PBEsol gives wurtzite Zn0.67Mg0.33O doped with Al (8.33% of cation sites), charge-compensated by cation vacancies (4.17% of cation sites) (0 GPa, one Zn26Mg16Al4O48 quasirandom supercell, spatially uniform +P to −P switching through P6_3/mmc) (remark: not checked against measurements) an activation barrier for ferroelectric switching of 32.4 meV per formula unit and an E_reversed − E_initial (dopants fixed in place) of 14.6 meV per formula unit. RPBE predicts that grain-boundary diffusion of F along the (20-21)[1-210] symmetric tilt boundary of hcp Ru (remark: the same calculation in r2SCAN missed its lab check) has an activation energy for diffusion along [1-210] (including any defect formation energy) of 1.97 eV, an activation energy for diffusion along [10-1-4] (including any defect formation energy) of 3.55 eV, a minimum activation energy over directions, referenced to bulk diffusion of 0.02 eV and an effective boundary activation energy with segregation, Q_gb + E_seg, minus the bulk activation energy (lowest-Q direction) of -1.51 eV.